Calculated properties

HSE06 hybrid DFT run on ZnLiI₅ [P1] finished: calculated least direct gap = 2.60 eV
HSE06 hybrid DFT run on defect chalcopyrite HgAl2Se4 [I-4] finished: calculated least direct gap = 2.46 eV, calculated band gap with spin-orbit coupling = 2.32 eV
HSE06 hybrid DFT run on Be₃MgGe₂O₈ [P3] finished: calculated least direct gap = 4.90 eV
HSE06 hybrid DFT run on SnCdTl₂Te₄ [I4̄2m] finished: calculated least direct gap = 0.91 eV
HSE06 hybrid DFT run on GaAg₂Se₂I [Cc] finished: calculated least direct gap = 1.89 eV
HSE06 hybrid DFT run on TlInSe2 [P63/mmc] finished: calculated least direct gap = 1.18 eV; vs lab value: TlInSe2 (TlSe type, I4/mcm): smallest direct gap = 1.36 eV (single crystal, forbidden direct transition fit, optical absorption)
HSE06 hybrid DFT run on NbSeBr [P63mc] finished: calculated least direct gap = 1.79 eV
HSE06 hybrid DFT run on In₂Cu₂SiS₆ [Cc] finished: calculated least direct gap = 1.80 eV, density = 4.11 g/cm³, energy above competing phases = 45 meV/atom; vs lab value: In2Cu2SiS6 (monoclinic): density = 4.2342 g/cm³ (X-ray density)